{"formula": "CsCl-type CoAl", "case": "P = 12 GPa", "xc": "DFT-LDA", "mean density of states in a window of roughly ±0.2 eV centred on E_F [states/eV per atom]": 0.346, "mean Fermi speed [10⁵ m/s]": 3.290}